Computed values

A C atom (in a molecule with no bond to the surface; bonded to 3 H and C; one of 2 alike) of intact adsorbed Hf(MeCp)2Me(OMe) on α-cristobalite SiO2(101) with 4.9 single silanols per nm² (coverage 0.61 per nm²) was studied in PBEsol ΔSCF on r2SCAN+rVV10 geometries (remark: its lab check passed, but had no case like this), where its EB(C 1s) (adsorbate-free surface E_vac = 0, calibrated to one experimental line) equals 290.16 eV.